Simulation summary

## tetragonal AuK2H5 (I4mm)
r2SCAN meta-GGA results
remark: doubtful
m_h* (harmonic average over directions): 1.749 m₀

## orthorhombic WNb2ZrP4 (Pmm2)
DFT (PBEsol) results
B_0: 198 GPa

## AgSeF6 (Fm-3m)
PET-MAD-S 1.6 (machine-learned potential) results
mean atomic volume: 18.0 Å^3/atom

## monoclinic AuAgCl4 (C2/c), biaxial ε_∥ = +2%, (001) plane
r²SCAN+D3(BJ) results
lowest q = 0 optical phonon frequency ν_opt (minus sign if imaginary): 24.87 cm-1